Calculated properties

1. Ba2NiCrO6 (P4/mmm): hybrid DFT (HSE06) calculated band gap 0.00 eV
2. tetragonal GeSi₇ (I-42m): DFT (r2SCAN) calculated band gap 0.69 eV